## amorphous InGaZnO4 (cooled at 3 K/ps), O atom (neighbours Ga at 1.83 Å (which has 4 O), Zn at 1.93 Å (5 O), In at 2.05 Å (5 O)), defect-free, quenched sample 3, 1 eV broadening, energy scale calibrated to ZnO's measured peak
r²SCAN with half a core hole results
remark: not checked against measurements; a learned potential made the glass
peak absorption cross section at the oxygen K edge (1st peak out of 3): 1.36 Mb
O K-edge XANES peak height (absolute cross section, 2nd of 3 peaks): 0.53 Mb
σ_abs at the 3rd of 3 O K-edge peaks: 0.41 Mb